{"compound": "P-for-Al substitution at the Σ9 (221)[11̄0] STGB of CsCl-type NiAl", "system": "one solute per 0.74 nm² of GB, occupying the most loosely packed Al site", "method": "r²SCAN", "remark": "not checked against measurements", "segregation energy from a substitutional site in bulk NiAl (negative if bound) [eV]": -0.68}
{"compound": "Al substituting for Ni at the metastable form of the coincidence interface of NiAl(110) with N-terminated wurtzite AlN(000-1)", "system": "8:11 surface-cell coincidence at 12.4° rotation, AlN strained by 3.7% and -2.7%, one antisite atom per 0.93 nm²", "method": "r²SCAN", "remark": "not checked against measurements; an idealized interface, with no sites tried inside the AlN; the clean interface may be only metastable", "segregation energy from a substitutional site in bulk NiAl (negative if bound) (most stable site) [eV]": -2.62}
{"compound": "P in place of an interfacial Al atom in the NiAl(110)/Ru(0001) coincidence cell", "system": "substituting on the most compressed Al site, one solute atom per 0.93 nm², matched at 8:15 surface cells, rotated by 30°, Ru strained by -0.2% and -2.2%", "method": "r²SCAN", "remark": "not checked against measurements; an idealized interface, with no sites tried inside the Ru", "segregation energy from a substitutional site in bulk NiAl (negative if bound) [eV]": -0.41}
{"compound": "substitutional S on Ni sites at the NiAl(110)/O-terminated α-quartz SiO₂(0001) coincidence interface", "system": "Ni replaced by a solute atom 1.6 Å from the interface, coverage one solute per 1.74 nm², 15 and 8 surface cells matched, relative rotation 30°, SiO₂ strained 2.9% and 0.8%", "method": "r²SCAN", "remark": "not checked against measurements; an idealized interface, with no sites tried inside the SiO2; the partner has distorted", "segregation energy from a substitutional site in bulk NiAl (negative if bound) [eV]": -3.81}
{"compound": "Cl substituting for Al at the coincidence interface of NiAl(110) with bcc Ta(110)", "system": "solute coverage 1 atom per 0.70 nm², 2:3 coincidence cell, 0° rotation, Ta strained 0.1% and 0.1%", "method": "PBEsol", "remark": "not checked against measurements; an idealized interface, with no sites tried inside the Ta", "segregation energy from a substitutional site in bulk NiAl (negative if bound) (most stable site) [eV]": -1.64}
{"compound": "Ni substituting for Al at the coincidence interface of NiAl(110) with Ta-terminated WC-type TaN(0001)", "system": "one antisite atom per 1.51 nm², matched at 13:20 surface cells, rotated by 16.1°, TaN strained by 1.5% and -0.6%", "method": "RPBE", "remark": "not checked against measurements; an idealized interface, with no sites tried inside the TaN", "segregation energy from a substitutional site in bulk NiAl (negative if bound) (most stable site) [eV]": -0.80}